Simulation summary

Within AM05, tetragonal Ag5Cu [P4/mmm] is found to have a formation enthalpy of 0.04 eV/atom.